According to DFT (r2SCAN), the (001) surface of TaMo4Si (P42/mmc) has a surface energy γ of 2.5 J/m².